HSE06 gives nitrogen in an interstitial position in α-quartz O₂Si (charge -2, spin 1/2, about C1 symmetry, nucleus: O with 2 Si at 1.58 to 1.74 Å, 2.57 Å from the atom with the most spin) (remark: this charge is never the stable one) an isotropic ¹⁷O hyperfine coupling a of 2.14 MHz, an axial ¹⁷O hyperfine coupling b (A∥ = a + 2b) of -1.34 MHz, a quadrupole coupling eQVzz/h of ¹⁷O of -4.86 MHz, a field-gradient asymmetry η of 0.54, a net spin on the atom (in its Voronoi cell) of 0.004 electrons and a net p spin on the atom (in its PAW sphere) of 0.004 electrons. PBEsol on HSE06 geometries predicts that the indium–vacancy complex (In_Zn–V_Zn) in wurtzite OZn (P6₃mc, #186) (charge +1, spin 1, about Cs symmetry, nucleus: O with 4 Zn at 1.96 to 1.98 Å, 3.02 Å from the atom with the most spin, mean of 2 alike) has an isotropic ¹⁷O hyperfine coupling a of -0.40 MHz, an axial ¹⁷O hyperfine coupling b (A∥ = a + 2b) of -3.03 MHz, a quadrupole coupling eQVzz/h of ¹⁷O of -0.54 MHz and a net spin on the atom (in its Voronoi cell) of 0.042 electrons. PBEsol on HSE06 geometries predicts that Co on Hf's site in monoclinic HfO2 (P21/c) (charge 0, spin 5/2, about C1 symmetry, nucleus: O with 1 Co at 2.11 Å and 3 Hf at 2.14 to 2.26 Å, 2.11 Å from the atom with the most spin) (remark: a lower, rearranged state exists) has an isotropic ¹⁷O hyperfine coupling a of -8.48 MHz, an axial ¹⁷O hyperfine coupling b (A∥ = a + 2b) of -3.87 MHz, a quadrupole coupling eQVzz/h of ¹⁷O of -1.91 MHz and a net spin on the atom (in its Voronoi cell) of 0.146 electrons. DD-PBE0 on HSE06 geometries predicts that the aluminum–vacancy complex (Al_Zn–V_Zn) in GaInO₄Zn (P2/m, #10) (Ga and Zn ordered in rows, charge 0, spin 1/2, about C1 symmetry, nucleus: O with 2 Ga at 1.87 to 2.17 Å and 2 Zn at 2.04 Å, 2.49 Å from the atom with the most spin) (remark: this charge is never the stable one) has an isotropic ¹⁷O hyperfine coupling a of -15.7 MHz, an axial ¹⁷O hyperfine coupling b (A∥ = a + 2b) of -17.2 MHz, a quadrupole coupling eQVzz/h of ¹⁷O of -3.23 MHz and a net spin on the atom (in its Voronoi cell) of 0.096 electrons. DD-PBE0 on HSE06 geometries predicts that In on Al's site in alpha-Al2O3 (R-3c) (charge -1, spin 1/2, about C3 symmetry, nucleus: O with 4 Al at 1.86 to 1.99 Å, 3.12 Å from the atom with the most spin, mean of 3 alike) (remark: this charge is never the stable one) has an isotropic ¹⁷O hyperfine coupling a of -28.2 MHz, an axial ¹⁷O hyperfine coupling b (A∥ = a + 2b) of -2.02 MHz, a quadrupole coupling eQVzz/h of ¹⁷O of 2.27 MHz and a net spin on the atom (in its Voronoi cell) of 0.029 electrons. PBEsol on HSE06 geometries gives P on O's site in beta-Ga2O3 (C2/m) (charge 0, spin 1/2, on the O site with 3 Ga at a mean 1.91 Å, about Cs symmetry, nucleus: O with 4 Ga at 1.85 to 2.18 Å, 2.89 Å from the atom with the most spin) (remark: this charge is never the stable one) an isotropic ¹⁷O hyperfine coupling a of -15.5 MHz, an axial ¹⁷O hyperfine coupling b (A∥ = a + 2b) of -4.44 MHz, a quadrupole coupling eQVzz/h of ¹⁷O of -2.35 MHz and a net spin on the atom (in its Voronoi cell) of 0.027 electrons. HSE06 gives the zirconium vacancy in ordered Hf₀.₅Zr₀.₅O₂ (Pc, #7) (polar orthorhombic phase, Hf and Zr in alternate (001) planes, charge -1, spin 1/2, about C1 symmetry, nucleus: O with 2 Hf at 2.15 to 2.22 Å and 2 Zr at 2.16 to 2.32 Å, 2.48 Å from the atom with the most spin) (remark: the state is in doubt) an isotropic ¹⁷O hyperfine coupling a of -0.80 MHz, an axial ¹⁷O hyperfine coupling b (A∥ = a + 2b) of -3.92 MHz, a quadrupole coupling eQVzz/h of ¹⁷O of -1.12 MHz, a field-gradient asymmetry η of 0.53, a net spin on the atom (in its Voronoi cell) of 0.020 electrons and a net p spin on the atom (in its PAW sphere) of 0.017 electrons.